First-principles data

r2SCAN+rVV10 gives a nanosheet of monoclinic ordered HfSe$_{1.25}$Te$_{0.75}$ (space group Pm) (thickness of 2 layers) an electron affinity (EA) of 5.01 eV.
GGA-PBEsol predicts that the (1 0 0) surface plane of orthorhombic ordered FrBr$_{0.8}$I$_{0.2}$ (space group Immm) (film 5.2 angstroms in thickness) has an electron affinity (EA) of 1.67 eV.
HSE predicts that a neutral Zn vacancy in a sheet of ZnBr2 (36-atom cell) has an electron affinity (EA) of 5.30 eV.
MS-PBEl predicts that a (110) film of LiCl (about 12 Å thick, with Na for the outermost Li) has an electron affinity (EA) of 1.61 eV.
r2SCAN+D3(BJ) gives a nanosheet of monoclinic S3 Sb2 (space group P2$_{1}$/m) (thickness of 3 layers) an electron affinity (EA) of 3.97 eV.
LDA+U predicts that the (010) surface of MnZnF4 (space group P21/c) (7.2 Å film) (remark: not the ground state) has an electron affinity (EA) of 4.88 eV.
DFT-LDA gives a (110) film of GaN (about 8 Å thick, with Al for the outermost Ga) an electron affinity (EA) of 4.64 eV.
r²SCAN predicts that the (0 1 0) surface plane of monoclinic Hf1 Se3 Tl2 (space group P2$_{1}$/m) (film 5.9 angstroms in thickness) has an electron affinity (EA) of 3.80 eV.
BEEF-vdW gives the (1 0 0) surface plane of tetragonal Al2 As1 In1 P2 (space group I$\bar{4}$m2) (film 8.0 angstroms in thickness) an electron affinity (EA) of 4.26 eV.
HSE03 predicts that a Cl-for-Br substitution (Cl$_{Br}$) in a sheet of Br2 Se1 Sr2 (1-in-14 replacement) (remark: doubtful: the step to a band edge, which was taken from another method's bands, may not hold here) has an electron affinity (EA) of 3.16 eV.
HSE06+D3 predicts that a nanosheet of monoclinic Ge1 S1 Se1 (space group P2$_{1}$/c) (thickness of 2 layers) has an electron affinity (EA) of 3.55 eV.
mBEEF predicts that the (1 0 0) surface plane of tetragonal Ag1 Ga1 Mg2 Se4 (space group I$\bar{4}$2m) (film 8.9 angstroms in thickness) has an electron affinity (EA) of 4.76 eV.
DFT-LDA predicts that a nanosheet of rhombohedral P1 S3 Zn1 (space group R$\bar{3}$) (thickness of 2 layers) has an electron affinity (EA) of 4.16 eV.
sX-LDA gives the (10$\bar{1}$0) surface plane of trigonal Ca2 O3 Sr1 (space group P$\bar{3}$m1) (film 12.0 angstroms in thickness) an electron affinity (EA) of 2.44 eV.
HSE predicts that the (1 0 0) surface plane of tetragonal Au1 Cl6 Cu1 Rb2 (space group I4/mmm) (film 7.0 angstroms in thickness) has an electron affinity (EA) of 4.80 eV.
GGA-PBEsol predicts that the (100) surface of SrHN (space group I4mm) (9.4 Å film) has an electron affinity (EA) of 1.57 eV.
HSE predicts that the (1 1 0) surface plane of tetragonal ordered HgS$_{0.5}$Se$_{0.5}$ (space group I$\bar{4}$2d) (film 6.4 angstroms in thickness) has an electron affinity (EA) of 4.38 eV.
HLE17 predicts that the (11$\bar{2}$0) surface plane of hexagonal Al1 H1 P1 Rb1 (space group P6$_{3}$mc) (film 5.9 angstroms in thickness) has an electron affinity (EA) of 2.67 eV.
HSEsol gives the (0 0 1) surface plane of orthorhombic Cd1 O2 Rb2 (space group Pbcn) (film 9.4 angstroms in thickness) an electron affinity (EA) of 1.57 eV.
rev-vdW-DF2 gives a sheet of As2SSe2 (space group R-3m) (1 layer) an electron affinity (EA) of 4.73 eV.
HSE gives the (100) surface of Cd4ZnS5 (space group Imm2) (6.1 Å film) an electron affinity (EA) of 3.65 eV.
HSE predicts that the (1 1 0) surface plane of orthorhombic ordered InSe$_{0.5}$S$_{0.5}$ (space group Pmn2$_{1}$) (film 7.6 angstroms in thickness) has an electron affinity (EA) of 4.57 eV.
HSE gives the (11$\bar{2}$0) surface plane of rhombohedral Ni1 Rh1 Sb2 Ti2 (space group R3m) (film 8.4 angstroms in thickness) (remark: doubtful) an electron affinity (EA) of 4.02 eV.
r²SCAN predicts that the (11$\bar{2}$0) surface plane of rhombohedral As3 Cd2 K1 Mg2 (space group R$\bar{3}$m) (film 4.4 angstroms in thickness) has an electron affinity (EA) of 2.73 eV.